Calculated properties

1. Mo₃Cr₃Ge₂ (space group R32, No. 155): r²SCAN+rVV10 electronic density of states near the Fermi level (within about 0.2 eV) 0.636 states/eV per atom
2. C₁₂H₁₆CdN₂S₈ (space group C2/m, No. 12), -1.6% biaxial strain in the (010) plane: r²SCAN+rVV10 (remark: doubtful) electron effective mass m* 1.56 mₑ
3. CuNCO (space group R-3, No. 148): HSE06+D3(BJ) calculated bandgap energy 4.03 eV
4. copper metavanadate (space group P-1, No. 2): SevenNet-l3i5 (machine-learned potential) (remark: doubtful: the cell's symmetry or starting geometry may have kept it from a lower structure) average volume per atom 13.5 Å^3/atom
5. Ga₄CdP₄Se (space group R3m, No. 160), on the lattice of CdGa4As4Se: PBEsol orientationally averaged effective hole mass (harmonic average) 0.136 mₑ
6. Zn₉Mn₃Y (space group C2/m, No. 12): SevenNet-0 (machine-learned potential) (remark: not the ground state; without LO-TO splitting) ω_max(Γ) 221 cm⁻¹
7. europium hydride chloride (space group P4/nmm, No. 129), -0.5% uniaxial strain along [110]: PBEsol strain averaged over the two transverse directions 0.131 %
8. lead(II) telluride (space group P6₃/mmc, No. 194), +1% uniaxial strain along [0001]: r2SCAN median energy of optical transitions 2.652 eV, strain energy per atom 0.584 meV per atom, uniaxial stress σ (positive in tension) 0.522 GPa
9. MoV₂Se₆ (space group P1, No. 1), P1 order: BEEF-vdW electronic density of states near the Fermi level (within about 0.4 eV) 0.488 states/eV per atom
10. Mn2CoNi9 (space group P4/mmm): PBEsol calculated bandgap energy 0.00 eV
11. Al₉Cu₄Ni₂ (space group P-3m1, No. 164): PBEsol ΔE_f -0.35 eV/atom
12. Hf₃GeO₈ (space group Cmmm, No. 65): r2SCAN (remark: doubtful) orientationally averaged effective hole mass (harmonic average) 0.865 mₑ
13. KCsS (space group Pnma, No. 62): SCAN (remark: doubtful) orientationally averaged effective hole mass (harmonic average) 1.879 mₑ
14. Pb₂Ni₂Sr (space group I4/mmm, No. 139): HSE06 ΔE_f -0.19 eV/atom
15. CaTiIrAl (space group P4222): BLYP (remark: doubtful: it includes the strain energy of another functional's geometry) total energy with respect to the F-43m-ordered phase 85.31 meV per atom
16. Cd₄S₂SeTe (space group I-42m, No. 121): B3LYP (remark: doubtful: it includes the strain energy of another functional's geometry) total energy with respect to the P-4m2-ordered phase -3.156 meV per atom
17. Pt₃PdGeSi₃ (space group R3, No. 146), on the lattice of PdNi3GeSi3: r²SCAN-L calculated bandgap energy 0.00 eV
18. In₂Zn₅S₈ (space group I-4m2, No. 119): HSE06 average volume per atom 21.9 Å^3/atom
19. Co₂Pt₃Mn (space group Pmm2, No. 25): optB88-vdW calculated bandgap energy 0.00 eV
20. Ag₅FCl₄ (space group I4/mmm, No. 139), +2.4% biaxial strain in the (001) plane: r2SCAN unit-cell parameter a 9.213 Å, lattice parameter c 5.156 Å, crystal density 5.313 g/cm³, avg. NN distance r_NN 2.534 Å, shortest F–neighbor distance in the first coordination shell 2.484 Å, maximum first-shell bond length around fluorine 2.578 Å
21. Mg₃PN₃ (space group P6₃/mmc, No. 194): PBEsol average volume per atom 13.0 Å^3/atom
22. SnZr₂S₆ (space group P-3m1, No. 164), -2.4% biaxial strain in the (0001) plane: r²SCAN+D3(BJ) orientationally averaged effective hole mass (harmonic average) 0.405 mₑ, strain energy per atom 14.75 meV per atom, ⟨σ_∥⟩ (tension positive) -4.421 GPa
23. TiGeO₄ (space group Cm, No. 8): rigid-ion Morse (force field) (remark: doubtful: it relaxed to a cell whose proportions differ from the given one's by over 8%) average volume per atom 11.6 Å^3/atom
24. diiron phosphide (space group I4/mcm, No. 140): r2SCAN ΔE_f -0.09 eV/atom; vs measured: Fe2P (P-62m): formation enthalpy -160.25 kJ/mol (298 K)
25. Zr2WGe2 (space group P4/mbm): HSE12s (remark: without LO-TO splitting) ω_max(Γ) 306 cm⁻¹
26. stannite Cu2HgSnSe4 (space group I-42m): HSE06 calculated lowest direct bandgap 0.309 eV; vs measured: band gap 0.17 eV (tetragonal)
27. copper(I) tetracyanoborate (space group P-43m, No. 215), +2% biaxial strain in the (110) plane: r2SCAN strain energy per atom 1.664 meV per atom, ⟨σ_∥⟩ (tension positive) 0.991 GPa
28. CsCl-type CoTi: HSE06 (remark: doubtful) magnetic moment per atom 0.47 Bohr magnetons per atom
29. Sn2Si5C6Ge (space group R3m), at 7.5 GPa: PBEsol electronic density of states near the Fermi level (within about 0.4 eV) 0.106 states/eV per atom
30. V2Pt3 (space group Immm): MEAM (force field) average volume per atom 14.2 Å^3/atom
31. MnNiSn (space group F-43m): MS-PBEl ΔE_f -0.19 eV/atom
32. Al₂Ir₂Fe₂TiZr (space group P-4m2, No. 115): PET-OMat-S (machine-learned potential) lowest zone-center optical phonon frequency (negative if imaginary) 116.1 cm⁻¹